beta-GaS (P63/mmc) / r²SCAN+D4 / smallest separation ΔE_min to the next band for near-edge hole states: 0.97 eV / hole effective mass in the lightest direction: 0.22 m_0 / hole effective mass in the heaviest direction: 2.54 m_0 / VB1–VB2 splitting at the VBM: 1.35 eV / average in-plane hole effective mass: 2.54 m_0
ordered BiSBr0.5Cl0.5 (P3m1) / r²SCAN+D4 / smallest separation ΔE_min to the next band for near-edge hole states: 0.15 eV / hole effective mass in the lightest direction: 1.92 m_0 / hole effective mass in the heaviest direction: 4.97 m_0 / VB1–VB2 splitting at the VBM: 0.27 eV / average in-plane hole effective mass: 1.92 m_0
Ga4P3SCl (Pnma) / r²SCAN+D4 / smallest separation ΔE_min to the next band for near-edge hole states: 0.00 eV / hole effective mass in the lightest direction: 0.14 m_0 / VB1–VB2 splitting at the VBM: 0.00 eV / average in-plane hole effective mass: 0.22 m_0 / energy separation between the CBM and the opposite-spin conduction band edge: 0.00 eV / depth of the highest opposite-spin valence state below the valence band maximum: 0.00 eV
HgMnBr4 (R-3m) / r²SCAN+U+rVV10 / smallest separation ΔE_min to the next band for near-edge hole states: 0.00 eV / hole effective mass in the lightest direction: 1.68 m_0 / hole effective mass in the heaviest direction: 10.7 m_0 / VB1–VB2 splitting at the VBM: 0.00 eV
ScTeI (F-43m) / r²SCAN+D4 / smallest separation ΔE_min to the next band for near-edge hole states: 0.00 eV / hole effective mass in the lightest direction: 1.04 m_0 / hole effective mass in the heaviest direction: 1.04 m_0 / VB1–VB2 splitting at the VBM: 0.00 eV / energy separation between the CBM and the opposite-spin conduction band edge: 0.00 eV / depth of the highest opposite-spin valence state below the valence band maximum: 0.00 eV
3R-Lu2CCl2 / r²SCAN+D4 / smallest separation ΔE_min to the next band for near-edge hole states: 0.00 eV / hole effective mass in the lightest direction: 1.66 m_0 / VB1–VB2 splitting at the VBM: 0.00 eV / avg. intralayer electron eff. mass: 0.34 m_0
GaTeBr (Pnnm) / r²SCAN+D4 / smallest separation ΔE_min to the next band for near-edge hole states: 0.00 eV / hole effective mass in the lightest direction: 0.40 m_0 / hole effective mass in the heaviest direction: 4.09 m_0 / VB1–VB2 splitting at the VBM: 0.11 eV / in-plane m*h,max/m*h,min: 2.6 / in-plane m*h,min: 0.40 m_0
chalcopyrite AgGaSe2 (I-42d) / r²SCAN+D4 / smallest separation ΔE_min to the next band for near-edge hole states: 0.20 eV / hole effective mass in the lightest direction: 0.34 m_0 / hole effective mass in the heaviest direction: 0.86 m_0 / VB1–VB2 splitting at the VBM: 0.27 eV / energy separation between the CBM and the opposite-spin conduction band edge: 0.00 eV / depth of the highest opposite-spin valence state below the valence band maximum: 0.00 eV
GeSiAsH (Pnma) / r²SCAN+D4 / smallest separation ΔE_min to the next band for near-edge hole states: 0.00 eV / hole effective mass in the lightest direction: 0.13 m_0 / hole effective mass in the heaviest direction: 7.82 m_0 / VB1–VB2 splitting at the VBM: 0.06 eV / avg. intralayer electron eff. mass: 0.25 m_0
Cu2WSe4 (I-42m) / r²SCAN+D4 / smallest separation ΔE_min to the next band for near-edge hole states: 0.00 eV / hole effective mass in the lightest direction: 0.77 m_0 / hole effective mass in the heaviest direction: 3.89 m_0 / VB1–VB2 splitting at the VBM: 0.01 eV / in-plane m*h,max/m*h,min: 1.0 / in-plane m*h,min: 0.77 m_0
CdMn2Br6 (P-31m) / r²SCAN+U+rVV10 / smallest separation ΔE_min to the next band for near-edge hole states: 0.00 eV / hole effective mass in the lightest direction: 2.38 m_0 / VB1–VB2 splitting at the VBM: 0.00 eV